Simulation summary

Crystal  Symmetry  Case  Functional  Result
CsLuTe2  P63/mmc  -  r2SCAN  atomic volume 39 Å^3/atom
Ca5CdPb3  P-62m  spin-unpolarized  r2SCAN  mass per unit volume 5.70 g cm⁻³; cohesive energy Ec 2.83 eV/atom; total density of states (TDOS) at EF 0.67 per eV per atom
PbMgF6  R-3  -  HSE06  theoretical band gap 5.6 eV
Ni3Co3O8  R-3m  -  r2SCAN+U  maximum local magnetic moment 2.60 Bohr magnetons; μ0M 0.26 T; magnitude of the spin polarization at the Fermi level 100 %; energy advantage of parallel spin alignment over the best alternative arrangement -63 meV per magnetic atom